Calculated properties

We ran PBEsol on a (1 0 0) slab of SrScHfPt2 intermetallic (No. 119) (film thickness 4.5 Å) and found that its density of states within about 0.2 eV of the Fermi level is 1.018 states/eV per atom.
When a 2D sheet of hafnium molybdenum tin selenide HfMoSn2Se8 (No. 12) (2-layer stack) is calculated with r²SCAN (remark: not the ground state), the density of states within about 0.2 eV of the Fermi level is 0.315 states/eV per atom, the spin polarisation near the Fermi level is 61.55 % and the largest spin moment on one atom is 1.579 μB.
We ran PBEsol on a (11-20) slab of ZnSn2Bi intermetallic (No. 160) (film thickness 8.7 Å) (remark: doubtful) and found that its density of states within about 0.2 eV of the Fermi level is 0.427 states/eV per atom.
We ran HISS+SOC on a (1 1 0) slab of Sc2FeAg intermetallic (No. 123) (film thickness 4.4 Å) (remark: doubtful) and found that its density of states within about 0.2 eV of the Fermi level is 0.838 states/eV per atom.
When VMo (Fd-3m) is calculated with r²SCAN, the density of states within about 0.2 eV of the Fermi level is 0.841 states/eV per atom and the mean Fermi velocity is 5.330 10⁵ m/s.
We ran LDA on Pd2AuBi4 intermetallic (No. 166) and found that its density of states within about 0.2 eV of the Fermi level is 0.416 states/eV per atom.
We ran PBEsol on a (1 0 0) slab of Pd5Ag4 intermetallic (No. 139) (film thickness 12.6 Å) and found that its density of states within about 0.2 eV of the Fermi level is 0.778 states/eV per atom.
We ran r²SCAN on a (1 0 0) slab of lanthanum iridium tin antimonide LaIr2SnSb (No. 129) (film thickness 4.4 Å) (remark: doubtful) and found that its density of states within about 0.2 eV of the Fermi level is 0.442 states/eV per atom.